Simulation summary

niobium disilicide in P6_222, Nb antisite on the Si site (Nb_Si); PBEsol + dilute-defect thermodynamics with r2SCAN vibrations (remark: not checked against measurements); log10 of the equilibrium concentration per lattice site at 400 °C (stoichiometric crystal) -23.3; log10 of the equilibrium concentration per lattice site at 400 °C (0.2 at.% excess Nb) -2.7; log10 of the equilibrium concentration per lattice site at 400 °C (0.2 at.% excess Si) -43.1
CaSi2 in R-3m, Ca vacancy; PBEsol + dilute-defect thermodynamics with r2SCAN vibrations (remark: the same calculation in r2SCAN missed its lab check on diffusion in compounds); log10 of the equilibrium concentration per lattice site at 400 °C (stoichiometric crystal) -7.6; log10 of the equilibrium concentration per lattice site at 400 °C (0.2 at.% excess Ca) -17.5; log10 of the equilibrium concentration per lattice site at 400 °C (0.2 at.% excess Si) -4.0
PdSi in Pnma, Pd vacancy; PBEsol + dilute-defect thermodynamics with r2SCAN vibrations (remark: the same calculation in r2SCAN missed its lab check on diffusion in compounds); log10 of the equilibrium concentration per lattice site at 400 °C (stoichiometric crystal) -7.5; log10 of the equilibrium concentration per lattice site at 400 °C (0.2 at.% excess Pd) -11.9; log10 of the equilibrium concentration per lattice site at 400 °C (0.2 at.% excess Si) -3.4
Al6Re in Cmcm, interstitial Re, Re-Al dumbbell on Al's site, lowest such form found; r2SCAN + dilute-defect thermodynamics with r2SCAN vibrations (remark: not checked against measurements); log10 of the equilibrium concentration per lattice site at 400 °C (stoichiometric crystal) -18.1; log10 of the equilibrium concentration per lattice site at 400 °C (0.2 at.% excess Al) -25.1; log10 of the equilibrium concentration per lattice site at 400 °C (0.2 at.% excess Re) -9.8
NiSi2 in Fm-3m, Ni on Si's site; PBEsol + dilute-defect thermodynamics with r2SCAN vibrations (remark: not checked against measurements; which defect holds an off-stoichiometry is unsure); log10 of the equilibrium concentration per lattice site at 400 °C (stoichiometric crystal) -5.8; log10 of the equilibrium concentration per lattice site at 400 °C (0.2 at.% excess Ni) -2.7; log10 of the equilibrium concentration per lattice site at 400 °C (0.2 at.% excess Si) -10.3
hafnium disilicide in Cmcm, Si vacancy (V_Si), mult. 4, site sym. m2m, lowest such form obtained; PBEsol + dilute-defect thermodynamics with r2SCAN vibrations (remark: the same calculation in r2SCAN missed its lab check on diffusion in compounds); log10 of the equilibrium concentration per lattice site at 400 °C (stoichiometric crystal) -6.7; log10 of the equilibrium concentration per lattice site at 400 °C (0.2 at.% excess Hf) -2.2; log10 of the equilibrium concentration per lattice site at 400 °C (0.2 at.% excess Si) -8.9
zirconium monosilicide in Cmcm, Zr on Si's site paired with interstitial Si, energetically most favorable configuration among those sampled; PBEsol + dilute-defect thermodynamics with r2SCAN vibrations (remark: not checked against measurements); log10 of the equilibrium concentration per lattice site at 400 °C (stoichiometric crystal) -55.6; log10 of the equilibrium concentration per lattice site at 400 °C (0.2 at.% excess Si) -64.3; log10 of the equilibrium concentration per lattice site at 400 °C (0.2 at.% excess Zr) -40.2
RuSi in Pm-3m, Si vacancy; PBEsol + dilute-defect thermodynamics with r2SCAN vibrations (remark: the same calculation in r2SCAN missed its lab check on diffusion in compounds); log10 of the equilibrium concentration per lattice site at 400 °C (stoichiometric crystal) -5.7; log10 of the equilibrium concentration per lattice site at 400 °C (0.2 at.% excess Ru) -2.4; log10 of the equilibrium concentration per lattice site at 400 °C (0.2 at.% excess Si) -8.9
PdAl in P213, interstitial Pd, in an open site, not as a dumbbell, lowest such form found; PBEsol + dilute-defect thermodynamics with r2SCAN vibrations (remark: not checked against measurements); log10 of the equilibrium concentration per lattice site at 400 °C (stoichiometric crystal) -23.1; log10 of the equilibrium concentration per lattice site at 400 °C (0.2 at.% excess Al) -27.2; log10 of the equilibrium concentration per lattice site at 400 °C (0.2 at.% excess Pd) -18.9
nickel monoaluminide in Pm-3m, Al vacancy (V_Al); r2SCAN + dilute-defect thermodynamics with r2SCAN vibrations (remark: this method missed its lab check on diffusion in compounds); log10 of the equilibrium concentration per lattice site at 400 °C (stoichiometric crystal) -13.9; log10 of the equilibrium concentration per lattice site at 400 °C (0.2 at.% excess Al) -16.9; log10 of the equilibrium concentration per lattice site at 400 °C (0.2 at.% excess Ni) -12.4
Al8Mo3 in C2/m, native Mo interstitial (Mo_i), in an interstitial hole, non-split, lowest formation energy among the sites found, unit cell with beta = 101 deg; r2SCAN + dilute-defect thermodynamics with r2SCAN vibrations (remark: not checked against measurements; uses lower magnetic states in which it wasn't relaxed); log10 of the equilibrium concentration per lattice site at 400 °C (stoichiometric crystal) -41.2; log10 of the equilibrium concentration per lattice site at 400 °C (0.2 at.% excess Al) -49.8; log10 of the equilibrium concentration per lattice site at 400 °C (0.2 at.% excess Mo) -33.3
titanium disilicide in Cmcm, Si antisite on the Ti site (Si_Ti); RPBE + dilute-defect thermodynamics with r2SCAN vibrations (remark: not checked against measurements); log10 of the equilibrium concentration per lattice site at 400 °C (stoichiometric crystal) -15.2; log10 of the equilibrium concentration per lattice site at 400 °C (0.2 at.% excess Si) -9.8; log10 of the equilibrium concentration per lattice site at 400 °C (0.2 at.% excess Ti) -25.9
Al2La in Fd-3m, Al vacancy (V_Al); RPBE + dilute-defect thermodynamics with r2SCAN vibrations (remark: the same calculation in r2SCAN missed its lab check on diffusion in compounds); log10 of the equilibrium concentration per lattice site at 400 °C (stoichiometric crystal) -9.6; log10 of the equilibrium concentration per lattice site at 400 °C (0.2 at.% excess Al) -12.3; log10 of the equilibrium concentration per lattice site at 400 °C (0.2 at.% excess La) -6.4
Al3Li in Pm-3m, native Li interstitial (Li_i), most favourable hollow-site position identified, excluding dumbbell configurations; PBEsol + dilute-defect thermodynamics with r2SCAN vibrations (remark: not checked against measurements); log10 of the equilibrium concentration per lattice site at 400 °C (stoichiometric crystal) -15.4; log10 of the equilibrium concentration per lattice site at 400 °C (0.2 at.% excess Al) -15.4; log10 of the equilibrium concentration per lattice site at 400 °C (0.2 at.% excess Li) -15.3
Zr4Al3 in P6/mmm, native Zr interstitial (Zr_i), most favourable hollow-site position identified, excluding dumbbell configurations; PBEsol + dilute-defect thermodynamics with r2SCAN vibrations (remark: not checked against measurements); log10 of the equilibrium concentration per lattice site at 400 °C (stoichiometric crystal) -32.2; log10 of the equilibrium concentration per lattice site at 400 °C (0.2 at.% excess Al) -35.1; log10 of the equilibrium concentration per lattice site at 400 °C (0.2 at.% excess Zr) -29.2
Pd2Al3 in P-3m1, Pd antisite on the Al site (Pd_Al), mult. 2, site sym. 3m.; r2SCAN + dilute-defect thermodynamics with r2SCAN vibrations (remark: not checked against measurements); log10 of the equilibrium concentration per lattice site at 400 °C (stoichiometric crystal) -16.7; log10 of the equilibrium concentration per lattice site at 400 °C (0.2 at.% excess Al) -18.4; log10 of the equilibrium concentration per lattice site at 400 °C (0.2 at.% excess Pd) -14.3
dinickel silicide in Pnma, Ni antisite on the Si site (Ni_Si); RPBE + dilute-defect thermodynamics with r2SCAN vibrations (remark: not checked against measurements); log10 of the equilibrium concentration per lattice site at 400 °C (stoichiometric crystal) -6.6; log10 of the equilibrium concentration per lattice site at 400 °C (0.2 at.% excess Ni) -2.7; log10 of the equilibrium concentration per lattice site at 400 °C (0.2 at.% excess Si) -18.2
Al2Ca in Fd-3m, native Ca interstitial (Ca_i), most favourable hollow-site position identified, excluding dumbbell configurations; r2SCAN + dilute-defect thermodynamics with r2SCAN vibrations (remark: not checked against measurements); log10 of the equilibrium concentration per lattice site at 400 °C (stoichiometric crystal) -33.3; log10 of the equilibrium concentration per lattice site at 400 °C (0.2 at.% excess Al) -37.8; log10 of the equilibrium concentration per lattice site at 400 °C (0.2 at.% excess Ca) -26.9
pentatitanium trisilicide in P6_3/mcm, Ti vacancy (V_Ti), 6-fold site with site symmetry m2m; PBEsol + dilute-defect thermodynamics with r2SCAN vibrations (remark: the same calculation in r2SCAN missed its lab check on diffusion in compounds); log10 of the equilibrium concentration per lattice site at 400 °C (stoichiometric crystal) -25.8; log10 of the equilibrium concentration per lattice site at 400 °C (0.2 at.% excess Si) -21.0; log10 of the equilibrium concentration per lattice site at 400 °C (0.2 at.% excess Ti) -28.8
Ru2Al3 in I4/mmm, native Al interstitial (Al_i), (Al-Al)_Al dumbbell interstitial, ~⟨010⟩ orientation; PBEsol + dilute-defect thermodynamics with r2SCAN vibrations (remark: not checked against measurements; uses lower magnetic states in which it wasn't relaxed); log10 of the equilibrium concentration per lattice site at 400 °C (stoichiometric crystal) -36.0; log10 of the equilibrium concentration per lattice site at 400 °C (0.2 at.% excess Al) -31.5; log10 of the equilibrium concentration per lattice site at 400 °C (0.2 at.% excess Ru) -40.6
Al3Lu in Pm-3m, Lu antisite on the Al site (Lu_Al); RPBE + dilute-defect thermodynamics with r2SCAN vibrations (remark: not checked against measurements); log10 of the equilibrium concentration per lattice site at 400 °C (stoichiometric crystal) -12.1; log10 of the equilibrium concentration per lattice site at 400 °C (0.2 at.% excess Al) -19.1; log10 of the equilibrium concentration per lattice site at 400 °C (0.2 at.% excess Lu) -2.7
titanium trialuminide in I4/mmm, Ti antisite on the Al site (Ti_Al), Wyckoff site of multiplicity 2 (4/mmm) in the D022-ordered structure; PBEsol + dilute-defect thermodynamics with r2SCAN vibrations (remark: not checked against measurements); log10 of the equilibrium concentration per lattice site at 400 °C (stoichiometric crystal) -9.3; log10 of the equilibrium concentration per lattice site at 400 °C (0.2 at.% excess Al) -15.9; log10 of the equilibrium concentration per lattice site at 400 °C (0.2 at.% excess Ti) -2.7
Al4Ca in I4/mmm, native Al interstitial (Al_i), most favourable hollow-site position identified, excluding dumbbell configurations; r2SCAN + dilute-defect thermodynamics with r2SCAN vibrations (remark: not checked against measurements); log10 of the equilibrium concentration per lattice site at 400 °C (stoichiometric crystal) -14.0; log10 of the equilibrium concentration per lattice site at 400 °C (0.2 at.% excess Al) -13.2; log10 of the equilibrium concentration per lattice site at 400 °C (0.2 at.% excess Ca) -17.3
Al3Ni in Pnma, Ni vacancy (V_Ni); r2SCAN + dilute-defect thermodynamics with r2SCAN vibrations (remark: this method missed its lab check on diffusion in compounds); log10 of the equilibrium concentration per lattice site at 400 °C (stoichiometric crystal) -7.7; log10 of the equilibrium concentration per lattice site at 400 °C (0.2 at.% excess Al) -2.6; log10 of the equilibrium concentration per lattice site at 400 °C (0.2 at.% excess Ni) -11.6